Co3PdNi2 in P3m1, (11-20) surface, 6.3 Å film by r²SCAN => work function 4.44 eV